Relaxed structures from a DFT study of the aqueous cleavage of the Ge-Si bond of Ge(OH)F2-SiH3 (a cluster model of SiGe) by F⁻; 3 further explicit waters

They can include metastable forms and fragments. Learned potentials proposed many of the starting structures.

The reactants' complex (3 F, 1 Ge, 10 H, 4 O and 1 Si atoms, charge -1, singlet), relaxed in B3LYP-D4 in a continuum of water:
19
pbc="F F F"
O -1.487 -1.35 0.187
Ge -0.19 -0.971 1.323
F 0.433 -2.61 1.689
F -1.099 -0.784 2.873
Si 1.514 0.689 1.255
F -1.98 0.619 -1.372
O 0.168 0.184 -2.727
O -1.25 1.863 0.803
O 1.44 -1.448 -0.934
H -1.698 -0.596 -0.447
H 1.491 1.36 -0.057
H 2.792 -0.03 1.466
H 1.277 1.625 2.375
H -0.671 0.411 -2.231
H 1 -0.893 -1.626
H 0.655 1.019 -2.803
H -1.994 1.796 1.42
H 1.187 -2.359 -1.145
H -1.588 1.475 -0.049

An intermediate (3 F, 1 Ge, 10 H, 4 O and 1 Si atoms, charge -1, singlet), relaxed in B3LYP-D4 in a continuum of water:
19
pbc="F F F"
O -0.641 -0.332 1.468
Ge 0.046 1.119 0.629
F 1.044 1.548 2.168
F -0.839 0.505 -0.964
Si -0.948 3.269 0.314
F 1.604 0.702 -0.194
O 2.515 -1.982 -0.042
O -0.928 -1.856 -2.218
O -0.141 -2.817 0.297
H -0.332 -0.341 2.389
H -0.502 3.776 -1.006
H -2.418 3.083 0.32
H -0.537 4.198 1.392
H 1.623 -2.381 0.086
H 2.319 -1.029 -0.107
H -0.876 -0.955 -1.82
H -0.195 -1.891 -2.852
H -0.36 -1.979 0.765
H -0.434 -2.637 -0.625

The products' complex (3 F, 1 Ge, 10 H, 4 O and 1 Si atoms, charge -1, singlet), relaxed in B3LYP-D4 in a continuum of water:
19
pbc="F F F"
O -1.883 0.81 -0.597
Ge -0.403 1.354 -1.457
F -0.909 0.374 -2.908
F 0.116 2.38 -0.013
Si 0.751 0.164 2.537
F -0.526 2.84 -2.434
O 0.941 -2.217 -0.875
O -1.832 -2.028 -0.401
O 1.177 0.493 -1.452
H -1.899 1.183 0.299
H 1.833 0.114 1.525
H 0.702 1.514 3.151
H 1.032 -0.839 3.596
H -0.869 -2.166 -0.543
H 1.431 -2.36 -0.052
H -1.93 -1.055 -0.447
H -0.55 -0.149 1.904
H 1.075 -1.263 -1.083
H 1.743 0.85 -0.748
